First-principles data

According to DFT-r2SCAN, a substitutional selenium impurity at the Si0.5Ge0.5/amorphous Ti0.62(Si,Ge)0.38 junction (sample 3, atomic plane 3, germanium site 3, adjacent to 1 titanium, 1 germanium and 2 silicon atoms) has an added volume ΔV from the dopant of 0.783 Å³, a residual energy after dopant removal of 0.00025 eV and a magnitude of the residual volume change after removing the dopant of 0.21 Å³.

At the DFT-r2SCAN level, the phosphorus dopant replacing silicon at film site 1, next to 3 Ni and 4 Si atoms, in sample 2 of an amorphous Ni0.50Si0.50 contact to silicon shows an added volume ΔV from the dopant of 5.95 Å³, a residual energy after dopant removal of 0.0027 eV and a magnitude of the residual volume change after removing the dopant of 0.062 Å³.

According to DFT-r2SCAN, B_Si in the film at the a-Ti0.50(Si,Ge)0.50/Si0.5Ge0.5 interface (sample 4, site 4, neighbors: 3 Ti, 2 Ge, 2 Si) has an added volume ΔV from the dopant of -2.55 Å³, a residual energy after dopant removal of 0.00047 eV and a magnitude of the residual volume change after removing the dopant of 0.47 Å³.

According to DFT-r2SCAN, Sb in a void on the film side of the a-Ti0.50Si0.50/Si interface (sample 1, site 1, coordinated by 1 Ti and 8 Si) has an added volume ΔV from the dopant of 17.6 Å³, a residual energy after dopant removal of 0.00076 eV and a magnitude of the residual volume change after removing the dopant of 0.090 Å³.

According to DFT-r2SCAN, S for Si in plane 1 (site 1, with 1 Ge and 3 Si as neighbours) at a contact of amorphous Ti0.50(Si,Ge)0.50 on Si0.5Ge0.5, wide sample 6 has an added volume ΔV from the dopant of 0.596 Å³, a residual energy after dopant removal of 0.00080 eV and a magnitude of the residual volume change after removing the dopant of 0.15 Å³.

At the DFT-r2SCAN level, the As_Si defect coordinated to 4 Ti and 3 Si at site 4 in plane 1 of Si/a-Ti0.50Si0.50 junction sample 1 shows an added volume ΔV from the dopant of 3.94 Å³, a residual energy after dopant removal of 0.00020 eV and a magnitude of the residual volume change after removing the dopant of 0.17 Å³.

According to DFT-r2SCAN, Al for Si in plane 5 (site 2, with 4 Si as neighbours) at a contact of amorphous Ti0.50Si0.50 on Si, sample 20 has an added volume ΔV from the dopant of 2.35 Å³, a residual energy after dopant removal of 0.00045 eV and a magnitude of the residual volume change after removing the dopant of 0.20 Å³.

At the DFT-r2SCAN level, In for Si in plane 1 (site 5, with 4 Ti and 2 Si as neighbours) at a contact of amorphous Ti0.50(Si,Ge)0.50 on Si0.5Ge0.5, wide sample 4 shows an added volume ΔV from the dopant of 8.67 Å³, a residual energy after dopant removal of 0.00075 eV and a magnitude of the residual volume change after removing the dopant of 0.11 Å³.

According to DFT-r2SCAN, B for Si in plane 1 (site 1, with 4 Si as neighbours) at a contact of amorphous Ni0.50Si0.50 on Si, sample 3 has an added volume ΔV from the dopant of -16.0 Å³, a residual energy after dopant removal of 0.064 eV and a magnitude of the residual volume change after removing the dopant of 3.5 Å³.

According to DFT-r2SCAN, the B_Si defect coordinated to 2 Ti and 3 Si at site 2 in plane 1 of Si/a-Ti0.50Si0.50 junction sample 16 has an added volume ΔV from the dopant of -14.7 Å³, a residual energy after dopant removal of -0.00064 eV and a magnitude of the residual volume change after removing the dopant of 0.31 Å³.

According to DFT-r2SCAN, As for Si in plane 2 (site 1, with 4 Si as neighbours) at a contact of amorphous Pt0.50Si0.50 on Si, sample 4 has an added volume ΔV from the dopant of 3.23 Å³, a residual energy after dopant removal of 0.00071 eV and a magnitude of the residual volume change after removing the dopant of 0.016 Å³.

At the DFT-r2SCAN level, the selenium impurity occupying silicon site 8 in plane 4, surrounded by 4 Si, at an amorphous Ti0.50Si0.50 contact on silicon (wide sample 7) shows an added volume ΔV from the dopant of 3.30 Å³, a residual energy after dopant removal of 0.0034 eV and a magnitude of the residual volume change after removing the dopant of 0.13 Å³.

At the DFT-r2SCAN level, substitutional Al at Ge site 17, coordinated by 5 Ti, 1 Ge and 3 Si, on the film side of the a-Ti0.50(Si,Ge)0.50/Si0.5Ge0.5 interface (wide sample 3) shows an added volume ΔV from the dopant of 0.862 Å³, a residual energy after dopant removal of 0.00091 eV and a magnitude of the residual volume change after removing the dopant of 0.11 Å³.

According to DFT-r2SCAN, S in a void on the film side of the a-Ti0.50Si0.50/Si interface (sample 1, site 2, coordinated by 1 Ti and 4 Si) has an added volume ΔV from the dopant of 9.43 Å³, a residual energy after dopant removal of 0.00031 eV and a magnitude of the residual volume change after removing the dopant of 0.020 Å³.

According to DFT-r2SCAN, a-Ti0.50Si0.50/Si (contact sample 14, dopant: Sn_Si, plane 4, site 1, NN: 4 Si) has an added volume ΔV from the dopant of 6.96 Å³, a residual energy after dopant removal of 0.00033 eV and a magnitude of the residual volume change after removing the dopant of 0.23 Å³.

According to DFT-r2SCAN, Si0.5Ge0.5 contacted by amorphous Ti0.33(Si,Ge)0.67 (sample 2) with P in place of Ge at site 4 of plane 4 (neighboring atoms: 1 Ge, 3 Si) has an added volume ΔV from the dopant of -1.68 Å³, a residual energy after dopant removal of 0.00012 eV and a magnitude of the residual volume change after removing the dopant of 0.024 Å³.

According to DFT-r2SCAN, a-Ti0.33Si0.67/Si (contact sample 4, dopant: In_Si, plane 2, site 2, NN: 4 Si) has an added volume ΔV from the dopant of 5.19 Å³, a residual energy after dopant removal of 0.0013 eV and a magnitude of the residual volume change after removing the dopant of 0.12 Å³.

At the DFT-r2SCAN level, substitutional gallium on silicon site 1 of the film, surrounded by 2 Ge and 2 Si atoms, in sample 11 of an amorphous Ti0.50(Si,Ge)0.50 contact to Si0.5Ge0.5 shows an added volume ΔV from the dopant of 3.14 Å³, a residual energy after dopant removal of -5e-05 eV and a magnitude of the residual volume change after removing the dopant of 0.24 Å³.

At the DFT-r2SCAN level, the phosphorus dopant replacing silicon at film site 1, next to 4 Ti and 1 Si atoms, in sample 1 of an amorphous Ti0.50Si0.50 contact to silicon shows an added volume ΔV from the dopant of -1.77 Å³, a residual energy after dopant removal of 0.00039 eV and a magnitude of the residual volume change after removing the dopant of 0.013 Å³.

At the DFT-r2SCAN level, a-Mo0.33Si0.67/Si (contact sample 4, dopant: Sb_Si, plane 2, site 1, NN: 4 Si) shows an added volume ΔV from the dopant of 8.33 Å³, a residual energy after dopant removal of 0.00067 eV and a magnitude of the residual volume change after removing the dopant of 0.18 Å³.

At the DFT-r2SCAN level, an amorphous Ti0.50Si0.50 contact on Si (wide sample 3) with Ga in place of the Si atom at site 20 in the film (adjacent to 6 Ti and 4 Si) shows an added volume ΔV from the dopant of 2.16 Å³, a residual energy after dopant removal of -0.00047 eV and a magnitude of the residual volume change after removing the dopant of 0.30 Å³.

At the DFT-r2SCAN level, the B_Si defect coordinated to 2 Hf and 4 Si at site 4 in plane 2 of Si/a-Hf0.50Si0.50 junction sample 3 shows an added volume ΔV from the dopant of -15.5 Å³, a residual energy after dopant removal of 0.00091 eV and a magnitude of the residual volume change after removing the dopant of 0.21 Å³.

At the DFT-r2SCAN level, a substitutional antimony impurity at the Si0.5Ge0.5/amorphous Ti0.62(Si,Ge)0.38 junction (sample 3, atomic plane 1, germanium site 3, adjacent to 3 titanium, 1 germanium and 2 silicon atoms) shows an added volume ΔV from the dopant of 4.97 Å³, a residual energy after dopant removal of 0.0013 eV and a magnitude of the residual volume change after removing the dopant of 0.047 Å³.

According to DFT-r2SCAN, the phosphorus dopant replacing silicon at film site 1, next to 1 Co and 4 Si atoms, in sample 2 of an amorphous Co0.50Si0.50 contact to silicon has an added volume ΔV from the dopant of 1.33 Å³, a residual energy after dopant removal of 0.0012 eV and a magnitude of the residual volume change after removing the dopant of 0.55 Å³.

At the DFT-r2SCAN level, As in a void on the film side of the a-Ni0.50Si0.50/Si interface (sample 3, site 2, coordinated by 1 Ni and 6 Si) shows an added volume ΔV from the dopant of 14.2 Å³, a residual energy after dopant removal of 0.00091 eV and a magnitude of the residual volume change after removing the dopant of 0.086 Å³.

At the DFT-r2SCAN level, Sb for Si in plane 3 (site 3, with 4 Si as neighbours) at a contact of amorphous Ni0.50Si0.50 on Si, sample 4 shows an added volume ΔV from the dopant of 8.53 Å³, a residual energy after dopant removal of 0.00079 eV and a magnitude of the residual volume change after removing the dopant of 0.060 Å³.

According to DFT-r2SCAN, the carbon dopant replacing germanium at film site 1, next to 3 Ge and 1 Si atoms, in sample 17 of an amorphous Ti0.50(Si,Ge)0.50 contact to Si0.5Ge0.5 has an added volume ΔV from the dopant of -19.8 Å³, a residual energy after dopant removal of 0.0022 eV and a magnitude of the residual volume change after removing the dopant of 0.31 Å³.

At the DFT-r2SCAN level, Se for Si in plane 2 (site 4, with 1 Co and 4 Si as neighbours) at a contact of amorphous Co0.50Si0.50 on Si, sample 2 shows an added volume ΔV from the dopant of 9.13 Å³, a residual energy after dopant removal of 0.0011 eV and a magnitude of the residual volume change after removing the dopant of 0.031 Å³.

At the DFT-r2SCAN level, Se in a void on the film side of the a-Hf0.50Si0.50/Si interface (sample 4, site 3, coordinated by 2 Hf and 5 Si) shows an added volume ΔV from the dopant of 13.5 Å³, a residual energy after dopant removal of 0.00051 eV and a magnitude of the residual volume change after removing the dopant of 0.33 Å³.

At the DFT-r2SCAN level, a-Ni0.50Si0.50/Si (contact sample 4, dopant: Ga_Si, plane 3, site 3, NN: 4 Si) shows an added volume ΔV from the dopant of 0.144 Å³, a residual energy after dopant removal of -0.00043 eV and a magnitude of the residual volume change after removing the dopant of 0.93 Å³.

According to DFT-r2SCAN, As for Si in plane 1 (site 1, with 2 Ge and 2 Si as neighbours) at a contact of amorphous Ti0.33(Si,Ge)0.67 on Si0.5Ge0.5, sample 2 has an added volume ΔV from the dopant of 2.00 Å³, a residual energy after dopant removal of 0.00072 eV and a magnitude of the residual volume change after removing the dopant of 0.11 Å³.

At the DFT-r2SCAN level, S for Si in plane 2 (site 2, with 4 Si as neighbours) at a contact of amorphous Ni0.50Si0.50 on Si, sample 4 shows an added volume ΔV from the dopant of 4.06 Å³, a residual energy after dopant removal of -7e-05 eV and a magnitude of the residual volume change after removing the dopant of 0.27 Å³.